First-principles data

Crystal & Case & Functional & Remark & Ga 1s XPS binding energy shift (initial-state approximation) referenced to the mean of all Ga sites in the defect-free film [eV] & Ga 1s BE shift (initial state only, same atom, defective minus pristine) [eV] \\
\hline
amorphous InGaZnO4 & Ga atom (bonded to 4 O; 3.84 Å from the defect) at an O vacancy (charge +2; the missing O was bonded to 2 Ga and 1 Zn; nearest metals Zn at 1.9 Å, Ga at 2.1 Å, Ga at 2.7 Å, In at 3.6 Å and Ga at 3.8 Å) & r²SCAN & not checked against measurements; a learned potential made the glass; includes a lasting rearrangement of the glass; without the cell's charged background, about 0.2 eV higher per unit of positive charge; with the core hole its sign may differ & 0.03 & -0.17 \\